Relaxed structures from a DFT study of an As vacancy near the interface of Al2O3 on cation-terminated In0.5Ga0.5As(001)

They can include metastable forms and reference structures, such as a clean host or a free molecule. Learned potentials proposed many of the starting structures, and made any amorphous part.

A periodic cell (Al58As47Ga28H2In28O98, charge -4, net moment 1 μB), relaxed in r2SCAN:
261
Lattice="11.849 0 0 0 11.7451 0 0.4268 0.5867 31.418" pbc="T T T"
In 0.436 0.148 0.09
Ga 9.13 3.161 0.106
In 6.585 5.563 0.059
O 7.902 10.646 0.126
Ga 2.648 3.456 0.344
In 11.39 6.637 0.333
In 6.152 0.103 0.469
Ga 2.897 9.219 0.902
Ga 8.959 9.312 0.919
As 4.231 4.97 1.579
As 7.601 1.915 1.668
As 10.199 4.764 1.713
As 1.617 1.763 1.837
As 7.444 7.602 1.785
As 1.472 7.579 1.897
As 10.508 10.866 1.913
As 4.395 10.722 2.025
In 5.814 3.433 3.043
In 11.852 3.3 3.206
Ga 8.962 0.457 3.259
Ga 2.962 6.157 3.312
Ga 8.794 6.201 3.273
Ga 2.963 0.47 3.413
In 5.97 9.072 3.368
In 11.881 9.242 3.399
As 4.409 1.929 4.742
As 7.422 4.735 4.698
As 10.25 7.66 4.708
As 7.587 10.665 4.693
As 10.245 1.916 4.766
As 1.591 4.714 4.763
As 4.261 7.702 4.776
As 1.638 10.715 4.838
In 5.978 0.38 6.189
Ga 8.832 3.334 6.202
In 5.875 6.216 6.246
In 11.856 6.226 6.232
Ga 8.916 9.166 6.174
In 11.859 0.464 6.296
Ga 2.983 3.3 6.273
Ga 2.969 9.22 6.256
As 10.212 4.754 7.644
As 7.534 7.714 7.631
As 1.605 7.757 7.645
As 7.534 1.835 7.704
As 10.273 10.62 7.657
As 4.367 10.68 7.682
As 1.578 1.943 7.809
As 4.275 4.792 7.763
Ga 8.926 0.328 9.142
Ga 8.961 6.294 9.125
In 5.984 9.194 9.133
Ga 2.976 0.379 9.166
In 5.921 3.304 9.188
Ga 2.85 6.292 9.229
In 11.779 9.08 9.184
In 11.834 3.529 9.357
As 10.319 1.746 10.587
As 7.639 4.725 10.576
As 4.468 7.644 10.558
As 1.649 10.544 10.565
As 7.614 10.578 10.606
As 4.316 1.846 10.671
As 10.467 7.415 10.706
In 1.352 5.212 11.131
Ga 9.024 8.968 11.947
In 6.018 0.347 12.035
Ga 2.991 8.983 11.992
In 11.939 0.279 12.06
Ga 9.07 3.295 12.076
In 6.048 6.159 12.066
Ga 2.917 3.349 12.172
As 10.6 4.803 13.326
As 1.613 7.319 13.251
As 4.406 10.471 13.356
As 7.683 1.793 13.496
As 10.341 10.435 13.46
As 1.682 1.737 13.575
As 4.534 4.619 13.572
As 7.7 7.563 13.571
Ga 3.091 6.127 14.845
In 11.879 8.791 14.832
Ga 3.074 11.91 14.783
Ga 9.135 5.968 14.935
In 6.019 9.095 14.861
Ga 9.04 11.987 14.861
In 11.875 3.233 14.989
In 6.07 3.149 15.051
As 1.586 10.548 16.163
As 4.521 1.424 16.326
As 7.503 10.717 16.291
As 1.819 4.644 16.397
As 4.524 7.532 16.371
As 10.406 1.56 16.471
As 7.757 4.504 16.536
As 10.421 7.392 16.614
Ga 2.914 8.992 17.406
Ga 8.812 9.065 17.463
Ga 3.096 2.882 17.585
In 6.469 6.4 17.737
In 0.461 0.433 17.956
Ga 8.938 2.784 17.985
In 0.524 6.107 18.15
In 6.119 0.369 18.221
O 1.58 7.909 18.189
O 7.437 8.112 18.378
O 1.662 2.079 18.573
O 7.887 1.463 18.92
O 4.362 3.302 18.937
H 9.72 3.604 19.053
O 2.816 9.982 19.095
O 8.791 10.121 19.122
O 3.437 6.004 19.514
O 4.38 0.66 19.614
Al 1.374 8.902 19.598
O 0.774 4.622 19.731
Al 7.255 9.26 19.72
O 5.743 10.176 19.675
Al 4.64 4.815 19.757
O 6.131 5.804 19.778
O 11.536 9.323 19.847
O 11.698 11.749 19.928
Al 1.202 2.947 20.031
Al 10.235 10.624 20.102
Al 4.071 10.742 20.12
Al 4.417 2.225 20.543
O 11.875 6.99 20.524
Al 8.069 1.457 20.721
O 11.534 2.488 20.815
O 6.327 2.187 20.889
Al 3.166 6.8 20.987
O 2.335 8.308 20.971
O 9.634 0.486 21.107
O 2.643 2.922 21.075
Al 0.532 5.513 21.211
O 7.263 8.19 21.183
Al 6.258 6.696 21.331
O 4.811 4.012 21.361
Al 11.062 8.346 21.356
O 9.649 9.567 21.443
O 8.623 3.084 21.491
Al 11.489 0.817 21.587
O 3.251 10.612 21.811
Al 10.358 3.271 21.921
Al 6.761 3.675 21.885
O 7.401 11.907 21.899
O 2.194 5.646 21.986
O 4.618 6.927 21.987
O 4.357 1.215 22.168
O 11.029 4.898 22.201
O 6.993 5.425 22.338
O 1.302 0.905 22.375
Al 3.136 4.064 22.419
O 9.941 7.39 22.476
Al 8.538 8.55 22.49
O 0.395 9.056 22.54
Al 2.213 9.246 22.476
Al 6.043 1.083 22.572
Al 9.042 11.462 22.778
Al 2.935 12.113 22.801
O 10.923 11.441 23.031
O 11.068 2.327 23.25
O 6.582 2.686 23.339
Al 10.356 6.009 23.457
O 1.665 3.732 23.602
O 2.933 8.093 23.645
O 4.216 4.745 23.687
O 8.584 9.951 23.676
Al 1.086 2.047 23.774
Al 3.853 6.549 23.788
O 7.642 7.67 23.825
Al 11.861 10.227 23.833
O 8.891 1.145 23.923
Al 7.365 5.96 24.012
O 1.841 10.323 24.09
O 9.025 5.149 24.201
O 2.851 1.288 24.343
O 6.22 12.186 24.345
O 11.806 6.339 24.44
Al 7.386 1.753 24.572
Al 1.24 5.083 24.727
O 5.297 6.79 24.76
Al 10.369 1.648 24.873
Al 8.204 8.919 25.099
Al 2.444 8.968 25.109
O 12.145 1.402 25.213
Al 5.092 4.692 25.247
O 6.863 4.785 25.226
O 11.061 9.538 25.24
O 2.682 5.92 25.255
O 6.374 9.523 25.381
O 9.511 7.544 25.552
Al 8.601 4.116 25.679
Al 11.445 7.75 25.709
O 10.296 3.33 25.756
Al 6.104 11.212 25.826
Al 3.739 1.475 25.872
Al 5.42 8.142 25.916
O 7.881 2.499 26.034
O 4.679 3.041 25.952
O 1.282 8.296 26.216
O 3.76 8.753 26.237
O 9.792 12.205 26.239
O 1.079 4.284 26.306
O 4.603 11.799 26.505
O 8.614 9.68 26.692
Al 10.317 10.48 26.71
Al 0.784 1.025 26.834
O 4.586 5.364 26.927
Al 2.662 5.101 27.033
O 2.435 1.491 27.106
Al 11.458 3.649 27.087
Al 9.419 6.644 27.066
O 11.184 6.569 27.071
O 6.607 7.461 27.084
O 12.137 11.152 27.069
O 8.796 5.019 27.211
O 6.978 12.031 27.172
Al 8.507 1.227 27.33
Al 2.628 8.089 27.625
Al 4.916 3.654 27.733
O 11.586 2.046 27.842
O 1.94 6.442 27.992
Al 7.635 8.824 28.045
O 3.159 3.801 28.197
Al 5.659 6.322 28.164
O 10.835 9.449 28.228
O 4.95 2.071 28.447
O 6.355 4.581 28.442
O 4.187 7.552 28.425
O 6.044 9.701 28.43
Al 5.447 12.074 28.351
O 8.907 2.612 28.458
Al 12.131 6.2 28.493
O 8.887 7.464 28.462
Al 12.223 10.417 28.647
Al 8.116 4.171 28.676
O 11.778 4.479 28.675
O 1.974 9.518 28.704
Al 3.114 1.951 28.754
O 9.266 12.009 28.787
O 3.738 11.884 29.119
Al 10.56 1.426 29.206
Al 9.991 8.477 29.49
Al 5.207 8.554 29.465
O 8.428 9.5 29.517
O 6.221 7.117 29.746
O 11.446 7.199 29.706
O 11.758 11.781 29.717
Al 3.038 10.478 29.783
Al 8.102 11.163 29.801
O 6.546 12.027 29.818
O 1.746 2.132 29.891
Al 0.664 3.531 30.033
O 8.56 4.704 30.289
O 10.931 2.655 30.564
O 4.182 9.384 30.609
H 4.09 3.36 30.768
O 1.469 4.704 31.038
O 10.424 8.839 31.205
O 2.14 10.823 31.244

A periodic cell (Al58As47Ga28H2In28O98, charge -1), relaxed in r2SCAN:
261
Lattice="11.849 0 0 0 11.7451 0 0.4268 0.5867 31.418" pbc="T T T"
In 6.527 5.646 0.047
In 0.498 0.109 0.105
Ga 9.097 3.137 0.104
O 7.89 10.6 0.155
Ga 2.695 3.294 0.29
In 11.422 6.644 0.305
In 6.141 0.067 0.487
Ga 2.929 9.169 0.886
Ga 8.98 9.282 0.893
As 4.393 4.748 1.553
As 7.659 1.824 1.686
As 10.28 4.71 1.67
As 7.55 7.469 1.793
As 1.711 1.651 1.883
As 1.545 7.5 1.883
As 10.57 10.779 1.918
As 4.436 10.628 2.047
In 5.929 3.276 3.135
In 0.083 3.235 3.158
Ga 3.099 6.084 3.235
Ga 9.048 0.381 3.258
Ga 8.92 6.071 3.283
In 6.01 8.964 3.338
In 0.109 9.163 3.415
Ga 3.016 0.315 3.483
As 7.662 10.549 4.647
As 10.354 1.846 4.744
As 1.705 4.645 4.694
As 7.549 4.634 4.731
As 10.345 7.563 4.727
As 4.453 1.804 4.78
As 4.325 7.596 4.773
As 1.695 10.559 4.961
In 6.045 0.236 6.165
Ga 8.975 3.232 6.217
In 0.143 6.143 6.234
In 5.99 6.153 6.199
Ga 8.999 9.087 6.152
In 11.932 0.427 6.327
Ga 3.039 3.224 6.258
Ga 3.014 8.983 6.388
As 7.673 1.678 7.632
As 7.582 7.67 7.616
As 10.371 10.522 7.643
As 4.456 4.65 7.681
As 10.342 4.686 7.676
As 4.398 10.583 7.675
As 1.607 1.97 7.868
As 1.77 7.386 7.891
Ga 9.02 0.232 9.123
Ga 3.021 0.34 9.119
In 6.094 3.161 9.069
Ga 8.96 6.194 9.056
In 11.958 9.018 9.107
In 5.997 9.109 9.128
In 11.918 3.585 9.545
Ga 3.192 5.727 9.548
As 4.433 1.786 10.542
As 10.335 1.727 10.582
As 7.628 4.708 10.553
As 4.475 7.581 10.604
As 10.344 7.567 10.575
As 7.625 10.539 10.582
As 1.661 10.563 10.55
Ga 3.149 3.689 11.566
In 11.923 5.716 11.686
Ga 2.973 8.992 11.949
In 6.025 0.301 12.029
Ga 8.964 3.206 12.019
Ga 9.001 9.056 12.036
In 11.981 0.332 12.076
In 6.122 6.202 12.111
As 1.762 2.033 13.261
As 1.565 7.43 13.313
As 4.345 10.503 13.326
As 7.608 1.792 13.497
As 10.338 4.636 13.527
As 4.451 4.697 13.454
As 10.355 10.515 13.475
As 7.701 7.643 13.612
Ga 3.035 0.371 14.618
Ga 3.033 6.137 14.846
Ga 9.012 0.294 14.878
In 11.831 8.895 14.926
In 5.965 9.176 14.872
In 5.945 3.181 14.987
In 11.972 3.2 14.997
Ga 9.039 6.075 15.056
As 1.593 10.705 16.079
As 4.464 1.459 16.296
As 4.466 7.587 16.33
As 7.471 10.771 16.29
As 1.78 4.708 16.434
As 10.387 1.613 16.456
As 7.628 4.549 16.5
As 10.409 7.438 16.661
Ga 2.886 9.105 17.35
Ga 8.769 9.107 17.466
Ga 3.069 2.919 17.593
In 6.388 6.458 17.748
In 0.431 0.477 17.951
Ga 8.881 2.838 17.968
O 1.54 8.027 18.119
In 6.095 0.403 18.238
In 0.538 6.187 18.258
O 7.383 8.159 18.359
O 1.631 2.111 18.561
O 7.866 1.504 18.901
O 4.34 3.337 18.92
H 9.646 3.712 18.999
O 2.808 10.062 19.049
O 8.761 10.156 19.102
O 3.375 6.028 19.492
O 4.368 0.708 19.583
Al 1.377 9 19.559
O 0.749 4.622 19.739
Al 7.23 9.293 19.727
O 5.731 10.235 19.655
Al 4.591 4.846 19.758
O 6.076 5.847 19.762
O 11.527 9.342 19.825
O 11.678 11.768 19.902
Al 1.177 2.952 20.043
Al 10.212 10.638 20.094
Al 4.055 10.794 20.113
Al 4.404 2.257 20.549
O 11.832 6.969 20.459
Al 8.046 1.482 20.719
O 11.501 2.5 20.82
O 6.307 2.215 20.878
O 2.304 8.341 20.923
Al 3.124 6.825 20.976
O 9.609 0.492 21.089
O 2.625 2.934 21.07
Al 0.494 5.515 21.22
O 7.229 8.213 21.175
Al 6.226 6.719 21.332
Al 11.043 8.345 21.321
O 4.781 4.036 21.351
O 9.626 9.546 21.397
O 8.605 3.099 21.486
Al 11.467 0.827 21.579
O 3.219 10.635 21.78
Al 10.332 3.285 21.938
Al 6.744 3.696 21.886
O 7.382 11.938 21.903
O 2.156 5.668 21.976
O 4.58 6.938 21.968
O 4.339 1.216 22.157
O 10.997 4.913 22.212
O 6.965 5.447 22.334
O 1.277 0.93 22.372
Al 3.102 4.084 22.417
O 9.93 7.395 22.46
Al 8.527 8.558 22.476
O 0.372 9.051 22.513
Al 2.189 9.26 22.451
Al 6.02 1.099 22.589
Al 9.02 11.496 22.783
Al 2.907 12.124 22.8
O 10.905 11.445 22.996
O 11.039 2.353 23.272
O 6.561 2.704 23.339
Al 10.32 6.027 23.471
O 1.64 3.749 23.598
O 2.909 8.105 23.619
O 4.191 4.758 23.68
O 8.584 9.968 23.652
Al 1.055 2.066 23.776
Al 3.833 6.564 23.781
O 7.635 7.69 23.82
Al 11.837 10.228 23.802
O 8.88 1.159 23.942
Al 7.32 5.986 24.021
O 1.819 10.334 24.059
O 8.989 5.174 24.229
O 2.829 1.29 24.347
O 6.207 0.467 24.363
O 11.78 6.357 24.44
Al 7.373 1.781 24.577
Al 1.213 5.102 24.724
O 5.296 6.815 24.729
Al 10.34 1.693 24.909
Al 8.202 8.946 25.083
Al 2.426 8.98 25.087
O 12.12 1.445 25.229
Al 5.062 4.678 25.237
O 6.827 4.8 25.237
O 2.658 5.941 25.243
O 11.048 9.563 25.228
O 6.379 9.552 25.383
O 9.498 7.572 25.555
Al 8.562 4.15 25.717
Al 11.426 7.769 25.703
O 10.265 3.368 25.807
Al 6.112 11.238 25.848
Al 3.724 1.472 25.874
Al 5.42 8.164 25.885
O 7.861 2.523 26.042
O 4.648 3.045 25.96
O 1.268 8.316 26.209
O 3.75 8.756 26.212
O 9.775 0.508 26.286
O 1.062 4.303 26.311
O 4.605 11.814 26.53
O 8.614 9.71 26.682
Al 10.311 10.512 26.691
Al 0.773 1.048 26.836
O 4.55 5.373 26.906
Al 2.642 5.109 27.02
O 2.426 1.493 27.119
Al 11.452 3.667 27.11
O 11.16 6.572 27.063
Al 9.394 6.665 27.063
O 6.583 7.486 27.086
O 12.127 11.175 27.065
O 6.98 12.054 27.212
O 8.726 5.063 27.256
Al 8.483 1.3 27.38
Al 2.626 8.099 27.598
Al 4.877 3.67 27.735
O 11.581 2.062 27.877
O 1.938 6.457 27.982
Al 7.641 8.862 28.028
Al 5.61 6.347 28.137
O 3.126 3.813 28.213
O 10.839 9.457 28.209
O 4.183 7.569 28.421
O 6.058 9.725 28.437
Al 5.447 12.101 28.362
O 4.939 2.092 28.461
O 8.746 2.691 28.524
O 6.268 4.634 28.488
Al 12.129 6.216 28.465
O 8.875 7.484 28.469
Al 0.394 10.402 28.616
Al 8.009 4.245 28.731
O 11.786 4.498 28.704
O 1.989 9.522 28.694
Al 3.107 1.951 28.76
O 9.272 12.084 28.85
O 3.737 11.897 29.146
Al 10.648 1.367 29.257
Al 5.212 8.576 29.442
Al 9.998 8.492 29.466
O 8.45 9.533 29.505
O 11.456 7.204 29.694
O 11.803 11.744 29.739
O 6.205 7.128 29.758
Al 3.047 10.474 29.779
Al 8.106 11.187 29.813
O 1.739 2.118 29.918
O 6.539 12.034 29.85
Al 0.669 3.532 30.043
O 8.335 4.767 30.445
O 10.913 2.667 30.569
O 4.201 9.383 30.605
H 4.145 3.22 30.725
O 1.526 4.626 31.101
O 10.442 8.824 31.19
O 2.162 10.776 31.264

A periodic cell (Al58As47Ga28H2In28O98, charge -1), relaxed in r2SCAN:
261
Lattice="11.849 0 0 0 11.7451 0 0.4268 0.5867 31.418" pbc="T T T"
In 6.54 5.664 0.04
In 0.5 0.135 0.092
Ga 9.12 3.167 0.103
O 7.913 10.631 0.143
Ga 2.703 3.353 0.257
In 11.454 6.674 0.295
In 6.172 0.108 0.475
Ga 2.943 9.204 0.882
Ga 9.011 9.318 0.879
As 4.426 4.776 1.558
As 7.69 1.859 1.682
As 10.305 4.747 1.654
As 1.715 1.724 1.831
As 7.567 7.506 1.754
As 1.566 7.537 1.885
As 10.581 10.83 1.91
As 4.455 10.675 2.015
In 5.997 3.329 3.144
In 0.104 3.282 3.156
Ga 3.135 6.129 3.228
Ga 8.939 6.119 3.245
Ga 9.072 0.427 3.269
In 6.043 9.016 3.298
Ga 3.048 0.415 3.4
In 0.131 9.22 3.397
As 7.674 10.597 4.643
As 4.509 1.833 4.735
As 1.739 4.68 4.679
As 7.642 4.674 4.739
As 10.319 7.64 4.673
As 4.374 7.658 4.742
As 10.377 1.899 4.758
As 1.712 10.71 4.861
In 0.108 6.204 6.124
In 6.088 0.299 6.173
Ga 3.11 3.237 6.205
In 6.051 6.194 6.152
Ga 8.999 9.141 6.159
Ga 3.057 9.18 6.219
In 0.103 0.483 6.336
Ga 9.057 3.288 6.293
As 4.472 4.727 7.594
As 1.704 7.681 7.579
As 7.622 7.681 7.628
As 10.344 10.608 7.647
As 7.661 1.761 7.678
As 10.506 4.729 7.749
As 4.453 10.615 7.665
As 1.691 1.996 7.844
Ga 2.773 5.904 8.998
Ga 3.02 0.319 9.094
In 6.053 3.286 9.081
Ga 9.035 6.21 9.053
In 5.94 9.03 9.143
In 11.921 9.076 9.067
Ga 9.053 0.34 9.179
In 0.698 4.034 9.492
As 10.52 1.932 10.417
As 4.441 1.769 10.549
As 7.677 4.722 10.549
As 4.279 7.438 10.461
As 7.628 10.51 10.541
As 1.664 10.554 10.541
As 10.406 7.556 10.602
In 11.961 5.728 11.847
In 11.85 0.287 11.943
Ga 2.975 8.948 11.906
In 6.059 0.245 12.021
Ga 9.044 3.17 11.959
In 6.019 6.161 11.969
Ga 8.969 9.013 12.014
Ga 3.205 2.959 12.26
As 4.356 10.448 13.308
As 1.587 7.45 13.373
As 1.581 1.722 13.526
As 7.635 1.782 13.456
As 4.428 4.664 13.476
As 7.625 7.559 13.545
As 10.314 10.481 13.458
As 10.305 4.606 13.569
Ga 3.051 11.919 14.753
Ga 3 6.101 14.896
In 11.794 8.878 14.924
In 5.971 9.12 14.854
Ga 8.983 12.007 14.866
In 5.978 3.14 14.989
Ga 8.972 6.037 15.05
In 11.89 3.213 15.115
As 1.553 10.608 16.167
As 4.474 1.428 16.31
As 4.473 7.542 16.338
As 7.445 10.739 16.285
As 10.348 1.548 16.495
As 7.608 4.515 16.532
As 1.761 4.681 16.482
As 10.359 7.416 16.644
Ga 2.879 9.016 17.387
Ga 8.748 9.093 17.475
Ga 3.065 2.881 17.613
In 6.379 6.431 17.776
In 0.417 0.448 17.989
Ga 8.861 2.8 17.99
O 1.524 7.961 18.157
In 6.08 0.373 18.256
In 0.456 6.167 18.275
O 7.369 8.14 18.374
O 1.618 2.087 18.575
O 7.843 1.474 18.921
O 4.335 3.309 18.933
H 9.632 3.685 19.007
O 2.809 10.005 19.067
O 8.749 10.143 19.109
O 3.39 6.009 19.499
O 4.341 0.684 19.595
Al 1.358 8.962 19.576
O 0.735 4.608 19.748
Al 7.222 9.277 19.74
O 5.725 10.223 19.664
Al 4.592 4.819 19.771
O 6.082 5.814 19.785
O 11.511 9.323 19.827
O 11.669 11.748 19.936
Al 1.164 2.938 20.055
Al 10.198 10.626 20.109
Al 4.042 10.768 20.125
O 11.801 6.949 20.467
Al 4.388 2.23 20.566
Al 8.026 1.465 20.737
O 11.484 2.488 20.819
O 6.289 2.197 20.895
O 2.282 8.308 20.94
Al 3.119 6.802 20.98
O 9.591 0.481 21.102
O 2.613 2.919 21.078
Al 0.482 5.501 21.232
O 7.217 8.199 21.187
Al 6.218 6.703 21.347
Al 11.024 8.331 21.331
O 4.768 4.015 21.366
O 9.611 9.533 21.404
O 8.587 3.087 21.494
Al 11.45 0.824 21.606
O 3.206 10.611 21.785
Al 10.317 3.274 21.94
Al 6.729 3.684 21.9
O 7.365 11.922 21.92
O 2.146 5.65 21.977
O 4.571 6.926 21.976
O 4.323 1.191 22.17
O 10.984 4.9 22.224
O 1.268 0.916 22.381
Al 3.094 4.071 22.426
O 6.95 5.434 22.353
O 9.916 7.385 22.469
Al 8.515 8.549 22.488
O 0.358 9.043 22.518
Al 2.175 9.24 22.457
Al 6.005 1.085 22.607
Al 9.004 11.49 22.798
Al 2.891 12.095 22.816
O 10.888 11.436 23.011
O 11.031 2.33 23.262
O 6.543 2.695 23.353
Al 10.308 6.019 23.481
O 1.631 3.741 23.603
O 2.902 8.096 23.627
O 4.183 4.749 23.689
O 8.575 9.961 23.662
Al 1.056 2.055 23.783
Al 3.829 6.557 23.792
O 7.626 7.686 23.83
Al 11.828 10.221 23.808
O 8.865 1.161 23.947
Al 7.3 5.985 24.038
O 1.815 10.33 24.057
O 8.975 5.173 24.237
O 6.197 0.459 24.376
O 2.82 1.279 24.355
O 11.775 6.353 24.441
Al 7.359 1.776 24.594
Al 1.207 5.099 24.726
O 5.299 6.811 24.727
Al 10.333 1.686 24.908
Al 8.196 8.94 25.093
Al 2.423 8.978 25.09
O 12.113 1.445 25.231
Al 5.058 4.657 25.24
O 6.819 4.79 25.248
O 2.652 5.939 25.244
O 11.043 9.558 25.233
O 6.375 9.547 25.387
O 9.493 7.568 25.558
Al 8.557 4.147 25.719
Al 11.422 7.768 25.705
O 10.261 3.365 25.797
Al 3.719 1.462 25.879
Al 5.417 8.16 25.888
Al 6.106 11.229 25.86
O 4.647 3.031 25.963
O 7.856 2.522 26.055
O 1.265 8.316 26.21
O 3.748 8.755 26.212
O 9.77 0.504 26.28
O 1.058 4.302 26.31
O 4.599 11.807 26.539
O 8.609 9.708 26.688
Al 10.307 10.512 26.696
Al 0.766 1.05 26.839
O 4.55 5.368 26.903
Al 2.639 5.109 27.02
O 2.42 1.491 27.121
Al 11.444 3.671 27.104
O 11.159 6.573 27.063
Al 9.393 6.663 27.067
O 6.586 7.481 27.083
O 12.124 11.176 27.063
O 6.976 12.055 27.212
O 8.731 5.059 27.258
Al 8.483 1.294 27.381
Al 2.621 8.101 27.6
Al 4.878 3.669 27.738
O 11.575 2.068 27.871
O 1.936 6.458 27.981
Al 7.641 8.856 28.036
Al 5.613 6.344 28.135
O 3.124 3.812 28.205
O 10.835 9.464 28.21
O 4.181 7.568 28.415
O 6.057 9.724 28.432
Al 5.445 12.104 28.366
O 4.938 2.094 28.467
O 8.769 2.686 28.531
O 6.274 4.63 28.484
Al 12.127 6.219 28.467
O 8.878 7.484 28.474
Al 12.235 10.414 28.621
Al 8.017 4.242 28.734
O 11.775 4.503 28.695
O 1.981 9.526 28.694
Al 3.105 1.955 28.758
O 9.273 12.077 28.838
O 3.734 11.903 29.145
Al 10.629 1.39 29.252
Al 5.207 8.577 29.437
Al 10.003 8.498 29.469
O 8.446 9.529 29.515
O 6.205 7.132 29.748
O 11.453 7.209 29.692
O 11.798 11.766 29.731
Al 3.041 10.48 29.775
Al 8.108 11.188 29.807
O 6.544 12.039 29.845
O 1.745 2.139 29.915
Al 0.673 3.553 30.034
O 8.345 4.777 30.439
O 10.922 2.686 30.567
O 4.195 9.387 30.596
H 4.163 3.309 30.687
O 1.533 4.681 31.054
O 10.481 8.865 31.178
O 2.162 10.796 31.259
